Computed values

r2SCAN+rVV10 gives the Nb-Pt-Al compound NbPt2Al (P4/mmm) a volume per atom of 15.1 Å³ per atom.